DFT results

With r2SCAN, we obtain for NbC (P-6m2) (on the lattice of WC) an average DOS within approximately ±0.2 eV of the Fermi level of 0.646 states/eV per atom, a Fermi-surface average of v_F of 4.468 10⁵ m/s, a Drude ħω_p (rms average over x, y and z) of 6.044 eV, an unscreened plasma energy in the basal plane of 6.050 eV, a ħω_p,c of 6.032 eV and a mean ρ_0 × λ over crystal directions of 6.769 10⁻¹⁶ Ω m².
With PBE+D4, we obtain for cubic Au2S (Pn-3m) (under 2 GPa pressure) a calculated band-gap energy of 1.92 eV.